First-principles data

r2SCAN+rVV10 run on silicon-doped HfO2 in the polar Pca2_1 phase, Si on 6.25% of cation sites, single-domain (001) epitaxial film at +1% in-plane biaxial strain, single Hf30Si2O64 SQS, 1 ∥ long axis, 3 ∥ polarization defined relative to the fluorite phase (remark: the polar phase is strongly distorted) finished: e33^clamped-ion = 0.47 C/m², ionic contribution to the piezoelectric coefficient e33 = -2.35 C/m², C33 (clamped-ion) = 460 GPa
LAK on r2SCAN geometries run on amorphous oxide with a metal composition of In:Ga:Zn = 10:1:1, O atom (bonded to 3 In; to 3 In and 1 Zn without the defect; 2.76 Å from the defect) at an O vacancy holding one H (charge +1; as H on metal; the missing O was bonded to 3 In; nearest metals In at 2.0 Å, In at 2.3 Å, In at 2.4 Å, In at 3.1 Å and In at 3.6 Å) (remark: such values missed their lab check; a learned potential made the glass) finished: ¹⁷O QCC (C_Q) = 3.19 MHz
r2SCAN+rVV10//rev-vdW-DF2 run on conversion of SiF* to F* + Si* on a δ-Ni2Si(100) slab terminated by its Ni layer (bulk axes b < a < c) (remark: the same calculation in rev-vdW-DF2 missed its lab check) finished: forward barrier Ea,fwd, referenced to the adsorbed reactant = 0.99 eV
rev-vdW-DF2 run on N2_ads on ruthenium (0001) finished: ΔZPE_ads = 0.06 eV, total net Bader charge summed over the adsorbate atoms = -0.23 e, adsorption-induced work function change at a coverage of one adsorbate per 1.02 nm² = 0.03 eV, upper end of the adsorbate's harmonic vibrational spectrum = 2135 cm^-1
r2SCAN+rVV10 run on amorphous silicon nitride with 20 at.% incorporated H (SiN:H, simulated as Si44N62H26), one Ne atom, saddle point at one simulation cell's bottleneck, Si6N6 ring, centered 1.66 Å from the closest atom of the pristine glass, closest contact Ne···H = 1.96 Å (remark: the glass is a bond-switching model) finished: harmonic wavenumber ν̃ of the highest-frequency guest mode in a rigid glass matrix = 400 cm^-1, 2nd highest harmonic frequency from the guest-only partial Hessian = 280 cm^-1
RPBE//rev-vdW-DF2 run on Al(N(CH3)2)2 adsorbed on Al-terminated γ-TiAl(110) (remark: the same calculation in rev-vdW-DF2 missed its lab check) finished: ΔEf [Al(s), CH4(g), NH3(g), H2(g) reference] = 3.02 eV
r2SCAN with semicore states run on amorphous In-Ga oxide (In:Ga = 1:1), In atom (bonded to 6 O at 2.12 to 2.39 Å), defect-free, quenched sample 2 (remark: such values missed their lab check, which had only other elements; a learned potential made the glass; the sign means little, as η is near 1) finished: C_Q(¹¹⁵In) = 226 MHz
PBE0-D3(BJ)//ωB97X-D3(BJ) run on the gas-phase dissociative ionization e⁻ + GeOI → GeI + O⁺ + 2 e⁻ (remark: not checked against measurements) finished: reaction threshold energy from thermochemistry at 0 K = 17.89 eV
DFT-r2SCAN run on hexagonal La2O3 in No. 164, Y on the La site, most stable geometry for each charge state (remark: not checked against measurements) finished: lowest principal value of the force dipole tensor at defect charge q = 0 (positive when it dilates the crystal) = -6.5 eV, middle principal value of the elastic dipole tensor Pij at q = 0 (positive = expands the crystal) = -6.5 eV, largest eigenvalue of the defect force-dipole tensor at charge 0 (positive when the defect expands the lattice) = -4.4 eV
DFT-r2SCAN run on β-Si3N4 in P63/m, Hf on Si's site next to Si on N's site, charge +3, Cs symmetry, local vibrational mode: the highest of 3 found about its light atoms, mainly a stretch of N-Si (remark: further local modes may be missing; may lie within the host's longitudinal optical band) finished: isotopic shift Δν in the harmonic approximation (³⁰Si relative to ²⁸Si at the Si atom of the defect) = -4.5 cm^-1
a mean-field microkinetic model on r2SCAN+rVV10//rev-vdW-DF2 (worse than guessing on published processes) run on thermal ALD growth of NiAl (Ni(acac)2 → Al(CH3)3 → H2) on NiAl(110) with Al/Ni termination, doses: 10 Pa for 2 s then 100 Pa for 10 s then 100 Pa for 10 s, with 5 s purges, acac: acetylacetonate (remark: this model missed its lab check; the model has no sink for the precursor's carbon, so any that stays limits growth; saturation is unsure, as dense layers rebuild the surface; no growth of NiAl, with solid Al2O3 favoured; that may be false, as this functional puts deposition too far uphill; not yet steady) finished: net GPC (Al, 100 °C) = 0.00 atoms/nm², net GPC (Ni, 100 °C) = 0.043 atoms/nm²
HISS run on F on O's site in amorphous In-Ga-Zn oxide (In:Ga:Zn = 1:4:1), at an O site originally bonded to Ga at 1.85 Å, Ga at 1.90 Å, Ga at 2.13 Å, Zn at 2.20 Å (remark: a learned potential made the glass; not checked against measurements; one site in one model) finished: transition level (+1/−1) below Ec = -0.35 eV
transition-state theory on r2SCAN+rVV10 run on amorphous TiO2 with 4.1 OH per nm², reaction OH* + aniline → NHPh* + H2O, 1.46 nm² cell, gas at 10 Pa (remark: this method missed its lab check on sticking probabilities; one patch of a glass that a learned potential made) finished: Arrhenius activation energy of the reaction from the adsorbed state at 250 °C = 0.97 eV, log10 of the pre-exponential factor for the reaction from the adsorbed state in s⁻¹ at 250 °C = 12.6, log10 k_fwd (k_fwd in s⁻¹, adsorbed reactant) at 250 °C = 3.2, log10 of the reverse rate constant in s⁻¹ at 250 °C = 7.6, log10 of the reactive sticking coefficient at 250 °C = -3.5
r2SCAN+rVV10 run on a free-standing (010) film of 6 cation layers cut from monoclinic (P21/c) ZrO2, at -1.5% biaxial strain, bare (remark: not checked against measurements) finished: effective coordination number in cation layer 1 from the surface, averaged over both faces = 5.2, effective coordination number in cation layer 2 from the surface, averaged over both faces = 6.4, effective coordination number in cation layer 3 from the surface, averaged over both faces = 6.6
DFT (LDA) run on gallium- and lanthanum-codoped wurtzite AlN, with 8.33% and 8.33% of cation sites occupied, respectively, fully relaxed, single Al40Ga4La4N48 SQS (remark: not checked against measurements) finished: unit-cell parameter a = 3.161 Å, unit-cell edge c = 5.065 Å
CCSD(T)//ωB97X-D3(BJ) run on W(NH2)2⁻ + NH2 channel of dissociative attachment to W(NH2)3 in the gas phase (remark: not checked against measurements) finished: reaction threshold energy from thermochemistry at 0 K = 3.24 eV
a collision-limit estimate on ωB97M(2)//PBE0-D3(BJ) run on gas-phase reaction SnCl4(SMe2) → SnCl4 + Me2S (remark: not checked against measurements) finished: log10 of an upper bound on the high-pressure rate constant in s⁻¹ at 200 °C = 12.9
RPBE + transition-state theory with r2SCAN vibrations run on hexagonal TaSi2 in No. 180, exactly stoichiometric (remark: the same calculation in r2SCAN missed its lab check on diffusion in compounds; a lower path may exist) finished: Ea(Ta, ∥ c, 300 °C) for net transport, non-tracer = 5.13 eV, log10 of the mass-transport (non-tracer) diffusion coefficient of Ta along the c axis in cm²/s at 100 °C = -69.9, log10 of the mass-transport (non-tracer) diffusion coefficient of Ta along the c axis in cm²/s at 300 °C = -45.7, log10 of the mass-transport (non-tracer) diffusion coefficient of Ta along the c axis in cm²/s at 400 °C = -39.0
ωB97M(2)//PBE0-D3(BJ) run on gas-phase reaction SbH2Et → SbH2 + Et finished: BDE_298 = 231.6 kJ/mol
DFT-r2SCAN run on amorphous InGaZnO4 (cooled at 3 K/ps), O atom (bonded to 2 In, 1 Ga and 1 Zn; to 1 In, 1 Ga and 1 Zn without the defect; 3.10 Å from the defect) at an O vacancy (charge 0; the missing O was bonded to 1 In, 1 Ga and 2 Zn; nearest metals Zn at 1.7 Å, Ga at 1.8 Å, Zn at 2.3 Å, In at 2.4 Å and Zn at 2.9 Å) (remark: such values missed their lab check; a learned potential made the glass; the sign means little, as η is near 1) finished: ¹⁷O QCC (C_Q) = 2.94 MHz, asymmetry ηQ of the quadrupole coupling tensor = 0.93
DD-RSH-CAM run on 3R-MoS2 in R3m, Zr on Mo's site (remark: a further charge may be stable) finished: most positive stable charge state = 0.00 e, lowest stable defect charge state = -2 e
LC-ωPBE-D3(BJ)/SMD//B3LYP-D4 with no outer waters run on aqueous conversion of [Cu(NH3)(H2O)2]⁺ (distorted T-shaped, singlet) to [Cu(NH3)(H2O)]⁺ (linear, singlet), mass-balanced with liquid-phase water (remark: not checked against measurements) finished: change in standard Gibbs free energy at 25 °C = -4.7 kJ/mol
DFT-r2SCAN run on indium gallium oxide (amorphous, 1 In per 5 Ga), O atom (bonded to 3 Ga at 1.86 to 1.93 Å) (the higher in coupling of 2 such), undefected host, quenched structure no. 1 (remark: such values missed their lab check; a learned potential made the glass) finished: ¹⁷O QCC (C_Q) = 6.12 MHz, asymmetry ηQ of the quadrupole coupling tensor = 0.16
ωB97X-D3(BJ) run on reactant complex of the gas-phase reaction MoCp2 + HOSiH2OSiH2OH → MoH(OSiH2OSiH2OH)Cp2, triplet; second reactant: a molecular model of a pair of neighbouring silanols; surface modeled: silica finished: S − ΣS(free reactants) at 298 K, 1 bar = -182.2 J/(mol K), sum of Hirshfeld atomic charges Σq over the fragment from reactant 1 = 0.14 e, spin density summed over the first reactant's atoms = 1.93
DFT-HSE06 run on W_Ga + H near the interface of amorphous HfO2 on amorphous InGaZnO4, distance from interface 1 into the amorphous InGaZnO4: 2.8 Å (remark: one site in one model; includes a wider rearrangement of the stack; an unsure charge correction; not checked against measurements) finished: binding energy Eb referenced to an isolated H atom, positive for a bound state, for the Fermi level at the valence band maximum of amorphous InGaZnO4 = 6.22 eV, binding energy of H relative to a free H atom (positive if bound), Fermi level at midgap of amorphous InGaZnO4 = 4.91 eV, binding energy of H relative to a free H atom (positive if bound), Fermi level at the CBM of amorphous InGaZnO4 = 3.59 eV
DFT-r2SCAN run on a-Ga2O3, Ga atom (bonded to 5 O; 3.94 Å from the defect) at interstitial H (charge -1; as a hydroxyl; nearest metals Ga at 2.5 Å, Ga at 2.6 Å, Ga at 2.6 Å, Ga at 2.7 Å and Ga at 3.0 Å) (remark: not checked against measurements; a learned potential made the glass; metals trap two of the electrons, and in HSE06 such forms are almost never as stable as charge +1; without the cell's charged background, about 0.2 eV higher per unit of positive charge; with the core hole its sign may differ) finished: initial-state contribution to the Ga 1s binding energy shift from the average over Ga atoms in the defect-free film = -0.10 eV, Ga 1s binding energy shift in the initial-state approximation, relative to the same atom without the defect = -0.07 eV
r2SCAN-D4//PBE0-D3(BJ) run on gas-phase reaction CH3C(CH2)NH2 → CH3C(CH2)NH + H finished: reaction enthalpy at 298 K = 353.9 kJ/mol
ωB97M-V//ωB97X-D3(BJ) run on gaseous Rh(EtCp)(C2H4), name: (ethylcyclopentadienyl)(ethylene)rhodium finished: E(cation//cation) − E(cation//neutral) = -0.39 eV, ΔE for anion relaxation from the neutral equilibrium structure = -0.38 eV
r2SCAN+rVV10 run on slab model of the tetragonal Hf0.5Zr0.5O2 (001) surface (P42/nmc, free-standing, 6 cation layers), 3.6 × 3.6 × 5.2 Å cell setting, Hf/Zr ordered in alternate layers, 1 O removed per 26 Å² of each surface and 2 Cl added per atom removed (remark: not checked against measurements; the film left that phase as it relaxed, and what it became depends on the search) finished: effective coordination number in cation layer 1 from the surface, averaged over both faces = 5.4, effective coordination number in cation layer 2 from the surface, averaged over both faces = 6.8, effective coordination number in cation layer 3 from the surface, averaged over both faces = 6.7
r2SCAN+rVV10 run on bare GaN (10-10) substrate, surface N atom (bonded to 3 Ga, and to C of the adsorbate; 0.1 Å above the adsorbate-free surface's top heavy atom) beside reacted InMe3 (split into CH3In (on Ga and N), CH3 (on N) and CH3 (on Ga)), adsorbed at an areal density of 1.01/nm² (remark: other products may be lower) finished: shortest N–Ga bond = 1.96 Å, largest bond length d(N–Ga) = 1.98 Å, interatomic distance of the N-C bond (substrate to adsorbate) = 1.48 Å
PBEsol ΔSCF on r2SCAN+rVV10 geometries run on gaseous (dimethylamino)trimethylsilane (SiMe3(NMe2)), C atom (bonded to 3 H and Si; one of 3 alike), free gas-phase molecule finished: C 1s XPS binding energy on the vacuum scale with single-line experimental calibration = 289.76 eV, shift in C 1s core ionisation energy relative to carbon attached to 4 H in CH4 gas = -1.08 eV
transition-state theory on r2SCAN+rVV10 run on disordered RuO2/Ru(0001) with 3.8 OH nm⁻², a stand-in for ruthenium's native oxide, reaction Ru(tmm)(CO)3 → Ru(tmm)(CO)2* + CO* (and then CO leaves to the gas; Ru(tmm)(CO)3 = tricarbonyl(trimethylenemethane)ruthenium), in-plane cell area 1.57 nm², pressure of the gas 10 Pa (remark: this method missed its lab check on sticking probabilities; an upper limit; includes a change of the surface's moments; one patch of a glass that a learned potential made; the adsorbed molecule has a nearly broken bond) finished: log10 of the site-normalised net rate (s⁻¹) at 150 °C, parallel reactions not considered = -6.2, log10 of the site-normalised net rate (s⁻¹) at 250 °C, parallel reactions not considered = -4.8, log10 of the site-normalised net rate (s⁻¹) at 350 °C, parallel reactions not considered = -4.0, log10 of the site-normalised net rate (s⁻¹) at 450 °C, parallel reactions not considered = -3.6